{"compound": "silicon monoxide", "space_group": "I4/mcm", "method": "r2SCAN", "magnetic moment per atom [Bohr magnetons per atom]": 0.0}
{"compound": "delta-Ni2Al3", "space_group": "P-3m1", "method": "PBEsol", "magnetic moment per atom [Bohr magnetons per atom]": 0.0}
{"compound": "Al2NbVTe6", "space_group": "P-1", "method": "r²SCAN+rVV10", "remark": "the magnetic order is undecided", "magnetic moment per atom [Bohr magnetons per atom]": 0.0}
{"compound": "YTaF8", "space_group": "I212121", "method": "r²SCAN+rVV10", "magnetic moment per atom [Bohr magnetons per atom]": 0.0}
{"compound": "Fe6InRh5O18", "space_group": "P-31m", "method": "r²SCAN+U", "remark": "the magnetic order is undecided", "magnetic moment per atom [Bohr magnetons per atom]": 0.3}
{"compound": "Y3MoN5", "space_group": "P21/m", "method": "r2SCAN", "magnetic moment per atom [Bohr magnetons per atom]": 0.0}
{"compound": "MgNi4As3", "space_group": "Imm2", "method": "r²SCAN+rVV10", "magnetic moment per atom [Bohr magnetons per atom]": 0.0}
{"compound": "magnesium selenide", "space_group": "P-43m", "method": "r2SCAN", "magnetic moment per atom [Bohr magnetons per atom]": 0.0}
{"compound": "Y3B2", "space_group": "Pmma", "method": "r2SCAN", "magnetic moment per atom [Bohr magnetons per atom]": 0.0}
{"compound": "Mn5AgAs2", "space_group": "I4/mcm", "method": "r²SCAN+rVV10", "magnetic moment per atom [Bohr magnetons per atom]": 0.0}
{"compound": "Ta3SiBi2", "space_group": "P1", "method": "r²SCAN+rVV10", "magnetic moment per atom [Bohr magnetons per atom]": 0.0}
{"compound": "CrFe3As3", "space_group": "Cc", "method": "r²SCAN+rVV10", "remark": "the magnetic order is undecided", "magnetic moment per atom [Bohr magnetons per atom]": 0.0}